Calculated properties

We ran r²SCAN on the Co-Ga-Al compound CoGa₂Al (Cmcm) and found that its D_calc is 6.74 g cm⁻³, its E_compound − E_competing phases is 87 meV per atom, its cohesive energy per atom is 3.68 eV atom⁻¹ and its DOS(EF) is 0.26 per eV per atom.

We ran r²SCAN on Mn₈Si (manganese silicide) (Fmm2) and found that its formation enthalpy is -0.07 eV atom⁻¹.

We ran r²SCAN+rVV10 on the La-In-Bi compound LaIn₂Bi (P4/mmm) and found that its mean E_vac for a set of vacancies is 0.91 eV.

When In₃VO₆ (indium vanadium oxide) (Ia-3) is calculated with r²SCAN, the largest atom-resolved magnetic moment is 1.55 Bohr magnetons and the μ0M is 0.00 T.

We ran HSE06 on Sr16ErSc15O40 (Cm) (remark: 4f levels left out) and found that its calculated Eg^dir is 5.44 eV and its calculated band gap with SOC is 5.34 eV.

When CaB₂C₆ (Cccm) is calculated with r²SCAN, the D_calc is 2.14 g cm⁻³, the cohesive energy per atom is 6.90 eV atom⁻¹ and the DOS(EF) is 0.003 per eV per atom.

When ThCr2Si2-type NdCo₂P₂ is calculated with r²SCAN, the D_calc is 7.21 g cm⁻³, the E_compound − E_competing phases is -3 meV per atom and the DOS(EF) is 0.39 per eV per atom.

When the (11-20) surface plane of Ni2In-type MnNiGa is calculated with RPBE (remark: on (11−20), next to Ga, Mn and Ni), the dissociative adsorption barrier of gas-phase N₂ (RPBE) is 1.76 eV and the RPBE energy of the N₂ dissociation transition state relative to the gas-phase molecule and clean surface is 1.756 eV.